rhombohedral dibismuth tritelluride [R-3m], nanosheet, 1 layer by DFT (LDA) -> ionization potential 5.42 eV [experimental value: Bi2Te3 (R-3m): ionisation energy = 5.3 eV (photoemission threshold)]
TiSnS<sub>4</sub>(110) surface [Imma], 7.6 Å film by DFT (LDA) -> ionization potential 6.30 eV
caesium hafnium chloride(111) surface [Fm-3m], 6.0 Å film by optB88-vdW -> ionization potential 7.06 eV
HfSn<sub>2</sub>SSe<sub>5</sub> [Cm], nanosheet, 2 layers by r2SCAN+D3(BJ) -> ionization potential 6.27 eV
w-BN [P63mc], (11-20) surface, 5.1 Å film by DFT (r2SCAN) -> ionization potential 6.83 eV
Sb<sub>2</sub>Se<sub>2</sub>Te [R3m], nanosheet, 1 layer by r2SCAN+rVV10 (remark: doubtful) -> ionization potential 5.63 eV
ordered Cd<sub>0.5</sub>Zn<sub>0.5</sub>O(11-20) surface [R3m], 6.6 Å film by DFT (LDA) -> ionization potential 6.04 eV
zinc-blende gallium mononitride(110) surface, 6.4 Å film by PBE0@PBE -> ionization potential 7.02 eV [experimental value: GaN (P63mc): ionisation energy = 7.5 eV (p-type; sum of electron affinity and band gap)]
WSSe, neutral point defect Vac<sub>S</sub> (site 2 of 3) in a sheet, 27-atom cell by DFT (PBE) (remark: doubtful) -> ionization potential 5.52 eV
antifluorite dimagnesium plumbide(110) surface, 4.9 Å film by DFT (PBE) -> ionization potential 3.64 eV
Ga<sub>2</sub>AlN<sub>3</sub>(010) surface [Imm2], 19.1 Å film by revPBE -> ionization potential 5.72 eV
ordered Ga<sub>0.5</sub>Al<sub>0.5</sub>P(100) surface [P-4m2], 5.8 Å film by HSE06@PBE -> ionization potential 6.03 eV
ordered Na<sub>2</sub>S<sub>0.5</sub>Se<sub>0.5</sub>(101) surface [P4/mmm], 11.5 Å film by AM05 -> ionization potential 3.73 eV
AlGa<sub>2</sub>PAs<sub>2</sub>(100) surface [Imm2], 8.0 Å film by DFT (PBE) -> ionization potential 5.21 eV
ordered Ge<sub>0.5</sub>Si<sub>0.5</sub>O<sub>2</sub>(100) surface [P-42<sub>1</sub>m], 4.3 Å film by DFT (PBE) -> ionization potential 8.45 eV
1T-hafnium(IV) selenide [P-3m1], nanosheet, 5 layers by PBE0@PBE -> ionization potential 6.25 eV
NaLiGa2Te4 [I-4], (100) surface, 16.9 Å film by DFT (r2SCAN) -> ionization potential 5.55 eV
ordered In<sub>0.2</sub>Ga<sub>0.8</sub>P(100) surface [Imm2], 7.9 Å film by DFT (PBE) -> ionization potential 5.34 eV
Sr<sub>2</sub>HfSnO<sub>6</sub>(100) surface [I4/m], 8.5 Å film by DFT (PBE) -> ionization potential 6.05 eV
aragonite-type lanthanum orthoborate(010) surface, 7.6 Å film by DFT (PBEsol) -> ionization potential 6.31 eV
HfMoN<sub>2</sub>O<sub>2</sub>(110) surface [C2/m], 11.2 Å film by LAK -> ionization potential 6.24 eV
SnGe<sub>2</sub>SSe<sub>2</sub>(11-20) surface [P3m1], 7.9 Å film by DFT (PBEsol) -> ionization potential 4.81 eV
dilithium oxide(110) surface [Fm-3m], 14.7 Å film by PBE+D3(BJ) -> ionization potential 4.87 eV
ordered In<sub>0.4</sub>Al<sub>0.6</sub>P(100) surface [Imm2], 8.0 Å film by DFT (PBE) -> ionization potential 5.60 eV